DFT results

compound & space group & case & functional & result \\
\hline
Se4 Te1 Zn5 & R3m & - & the study of doping limits (r2SCAN+rVV10, against HSE06's band edges) & p-type doping limit relative to the valence band maximum -0.92 eV; n-type doping limit below the conduction band minimum -0.07 eV \\
Ba5Ta2O10 & C2 & compare: mixture & RPBE & V_0 (RPBE) 18.50 Å³ per atom; RPBE enthalpy of formation ΔH_f at 0 K -2.722 eV atom⁻¹ \\